compound  symmetry  functional  relative energy vs. the Ia3̄ polymorph [meV/atom]
Gd2S3-type Y2O3  Pnma  SevenNet-0 (machine-learned potential)  125.1